Simulation summary

shorted MIM capacitor with a wurtzite Al0.67Sc0.33N(0001) dielectric and Pt(111) electrodes, 8 cation planes thick, ordered alloy with zigzag chains of the rarer cation, fcc Pt strained to fit the film, abrupt single-domain model, with 1/3 H added for each outermost cation at its top interface, polarized away from the top interface | PBEsol with a finer k-mesh on r2SCAN+rVV10 geometries (remark: the same calculation in HSE06 missed its lab check) | Φn (P pointing away from the interface) 1.69 eV | electron injection barrier at the electrode to which the polarization points 1.84 eV | p-type SBH (polarization away from the interface) 1.17 eV | p-type Schottky barrier with polarisation pointing towards the interface 1.02 eV
hexagonal wurtzite Ga0.67Sc0.33N(0001) slab between the Nb-terminated (111) surfaces of two NbN electrodes shorted together, 8 cation planes in the film, cation-ordered with zigzag chains of the minority species, lattice mismatch taken up by straining the rock-salt NbN, sharp-interface monodomain model | PBEsol with a finer k-mesh on r2SCAN+rVV10 geometries (remark: the same calculation in HSE06 missed its lab check; the electrode is strained by up to 6.2%) | Φn (P pointing away from the interface) 1.02 eV | electron injection barrier at the electrode to which the polarization points 0.85 eV | p-type SBH (polarization away from the interface) 2.04 eV | p-type Schottky barrier with polarisation pointing towards the interface 2.20 eV
short-circuited Ag(001)/PbTiO3(001)/Ag(001) capacitor with a tetragonal P4mm film, 17 cation planes thick, ending in PbO, fcc Ag strained to fit the film, abrupt single-domain model | HSE06 band edges on the r2SCAN+rVV10 line-up (remark: this method missed its lab check; the electrode is strained by up to 5.0%; sensitive to the k-mesh; a band edge is near the Fermi level in r2SCAN+rVV10, so carriers may spill into the film) | Φn (P pointing away from the interface) 2.00 eV | electron injection barrier at the electrode to which the polarization points 0.57 eV | p-type SBH (polarization away from the interface) 0.87 eV | p-type Schottky barrier with polarisation pointing towards the interface 2.30 eV
tetragonal (P4mm) PbZr0.5Ti0.5O3(001) sandwiched between VO2-terminated SrVO3(001) electrodes under short-circuit conditions, 17 cation planes thick, ending in PbO, ordered alloy, cubic perovskite SrVO3 strained to fit the film, abrupt single-domain model | HSE06 band edges on the r2SCAN+rVV10 line-up (remark: this method missed its lab check; sensitive to spin; a band edge is near the Fermi level in r2SCAN+rVV10, so carriers may spill into the film) | Φn (P pointing away from the interface) 1.57 eV | electron injection barrier at the electrode to which the polarization points 0.33 eV | p-type SBH (polarization away from the interface) 1.97 eV | p-type Schottky barrier with polarisation pointing towards the interface 3.22 eV
a shorted capacitor of polar (Pca21) Hf0.5Zr0.5O2 (111) between Ru(0001) electrodes, 6 cation planes thick, ordered alloy, hcp Ru strained to fit the film, abrupt single-domain model, polarization counted from cubic fluorite, with 1 O removed for each outermost cation at its top interface, polarized away from the top interface | TASK on r2SCAN+rVV10 geometries (remark: the same calculation in HSE06 missed its lab check) | Φn (P pointing away from the interface) 1.85 eV | electron injection barrier at the electrode to which the polarization points 2.34 eV | p-type SBH (polarization away from the interface) 3.46 eV | p-type Schottky barrier with polarisation pointing towards the interface 2.98 eV
short-circuited V(001)/BaTiO3(001)/V(001) capacitor with a tetragonal P4mm film, 16 cation planes thick, ending in TiO2 below and BaO above, bcc V strained to fit the film, abrupt single-domain model, polarized away from the top interface, reached by spontaneous reversal from the opposite polarity | RPBE on r2SCAN+rVV10 geometries (remark: the same calculation in HSE06 missed its lab check; the electrode is strained by up to 5.9%; carriers spilled into the film in r2SCAN+rVV10, so barriers and fields reflect a pinned band edge, not the interface) | Φn (P pointing away from the interface) -0.44 eV | electron injection barrier at the electrode to which the polarization points -0.04 eV | p-type SBH (polarization away from the interface) 2.35 eV | p-type Schottky barrier with polarisation pointing towards the interface 1.95 eV
zero-bias MIM junction of FE Hf0.5Zr0.5O2(001) (Pca2_1) with Rh(111) on both sides, ferroelectric: ordered alloy, 8 cation layers, single domain, electrodes: FCC Rh strained to the ferroelectric, interfaces: abrupt, polarization reference: cubic fluorite | LDA on r2SCAN+rVV10 geometries (remark: the same calculation in HSE06 missed its lab check; the electrode is strained by up to 5.4%) | Φn (P pointing away from the interface) 2.00 eV | electron injection barrier at the electrode to which the polarization points 2.23 eV | p-type SBH (polarization away from the interface) 2.00 eV | p-type Schottky barrier with polarisation pointing towards the interface 1.77 eV
short-circuited Pt(001)/PbTiO3(001)/Pt(001) capacitor with a tetragonal P4mm film, 25 cation planes thick, ending in PbO, fcc Pt strained to fit the film, abrupt single-domain model | HSE06 band edges on the r2SCAN+rVV10 line-up (remark: this method missed its lab check) | Φn (P pointing away from the interface) 1.73 eV | electron injection barrier at the electrode to which the polarization points 1.38 eV | p-type SBH (polarization away from the interface) 1.21 eV | p-type Schottky barrier with polarisation pointing towards the interface 1.55 eV
hexagonal wurtzite ZnO(0001) slab between the Si-terminated (111) surfaces of two NiSi2 electrodes shorted together, abrupt single-domain model, 8 cation planes across the film, NiSi2 (Fm-3m fluorite) lattice-matched to the film by strain | PBEsol with a finer k-mesh on r2SCAN+rVV10 geometries (remark: the same calculation in HSE06 missed its lab check; carriers spilled into the film in r2SCAN+rVV10, so barriers and fields reflect a pinned band edge, not the interface) | Φn (P pointing away from the interface) -0.65 eV | electron injection barrier at the electrode to which the polarization points -0.19 eV | p-type SBH (polarization away from the interface) 1.36 eV | p-type Schottky barrier with polarisation pointing towards the interface 0.89 eV
(001)-oriented polar orthorhombic HfO2 (space group Pca2_1) between short-circuited tantalum-terminated TaN(111) electrodes, 8 cation monolayers, rocksalt TaN epitaxially strained to the ferroelectric, atomically sharp interfaces, monodomain, P referenced to the Fm-3m fluorite phase | HSE06 band edges on the r2SCAN+rVV10 line-up (remark: this method missed its lab check; an electrode reconstructed) | Φn (P pointing away from the interface) 1.69 eV | electron injection barrier at the electrode to which the polarization points 2.36 eV | p-type SBH (polarization away from the interface) 4.48 eV | p-type Schottky barrier with polarisation pointing towards the interface 3.81 eV
shorted MIM capacitor with a wurtzite AlN(0001) dielectric and Pt(001) electrodes, 8-cation-plane slab, fcc Pt epitaxially strained to the slab, atomically abrupt contacts, no domain walls | LDA on r2SCAN+rVV10 geometries (remark: the same calculation in HSE06 missed its lab check) | Φn (P pointing away from the interface) 3.05 eV | electron injection barrier at the electrode to which the polarization points 3.17 eV | p-type SBH (polarization away from the interface) 1.28 eV | p-type Schottky barrier with polarisation pointing towards the interface 1.16 eV
hexagonal wurtzite AlN(0001) slab between the Al-terminated (001) surfaces of two NiAl electrodes shorted together, film thickness 8 cation planes, CsCl-structured NiAl strained in-plane to match the film, atomically sharp interfaces, single-domain state | RPBE on r2SCAN+rVV10 geometries (remark: the same calculation in HSE06 missed its lab check; the electrode is strained by up to 6.0%) | Φn (P pointing away from the interface) 1.54 eV | electron injection barrier at the electrode to which the polarization points 2.42 eV | p-type SBH (polarization away from the interface) 2.82 eV | p-type Schottky barrier with polarisation pointing towards the interface 1.95 eV